Simulation summary

Q: What does optB88-vdW//rev-vdW-DF2 give for SiBrCl₂ adsorbed on the Si-terminated (112) surface of tetragonal MoSi₂ (remark: the same calculation in rev-vdW-DF2 missed its lab check)?
A: The formation energy with HCl(g), SiH₄(g), HBr(g) and H₂(g) as reference species is -3.69 eV.

Task: estimate the optB88-vdW//rev-vdW-DF2 result for Co* on Si-terminated CoSi₂(111) (* = surface-bound atom) (remark: the same calculation in rev-vdW-DF2 missed its lab check).
Answer: formation energy with solid elemental Co as reference -0.21 eV

Task: estimate the HISS result for interstitial F in amorphous In-Ga-Zn oxide (In:Ga:Zn = 1:2:1) (at a site where it rests at charge -1 as a fluoride ion, with F bonded to In at 2.12 Å, Zn at 2.14 Å, Zn at 2.31 Å, Fermi level at the conduction band minimum, against ½F2) (remark: a learned potential made the glass; not checked against measurements; one site in one model).
Answer: E_f (q = -1) -3.89 eV

Task: estimate the rev-vdW-DF2 result for CH3CH2C adsorbed on Pt(111) (remark: this method missed its lab check).
Answer: formation energy relative to CH₄(g) and H₂(g) 1.31 eV

Task: estimate the HSE06 result for interstitial Cl in amorphous In-Ga-Zn oxide (In:Ga:Zn = 2:1:2) (at a site where it rests at charge -1 as a chloride ion, with Cl bonded to Zn at 2.26 Å, Ga at 2.37 Å, Fermi level at the conduction band minimum, against ½Cl2) (remark: a learned potential made the glass; not checked against measurements; one site in one model; includes a lasting rearrangement of the glass).
Answer: E_f (q = -1) -0.22 eV

Task: estimate the RPBE//rev-vdW-DF2 result for CN on Ru(101̄5) (remark: the same calculation in rev-vdW-DF2 missed its lab check).
Answer: formation energy w.r.t. CH₄(g) + NH₃(g) + H₂(g) 1.51 eV

Q: What does r2SCAN+rVV10//rev-vdW-DF2 give for CH3NHCH2 adsorbed on Rh(111) (remark: the same calculation in rev-vdW-DF2 missed its lab check; the slab's lower magnetic state isn't used)?
A: The formation energy w.r.t. CH₄(g) + NH₃(g) + H₂(g) is 0.91 eV.

Q: What does HISS give for F at an interstitial site in amorphous In-Ga-Zn oxide (In:Ga:Zn = 2:1:1 at. ratio) (at a site where it rests at charge -1 as a fluoride ion, with F bonded to Ga at 2.10 Å, In at 2.22 Å, Zn at 2.26 Å, Fermi level at the conduction band minimum, against ½F2) (remark: a learned potential made the glass; not checked against measurements; one site in one model)?
A: The E_f (q = -1) is -3.90 eV.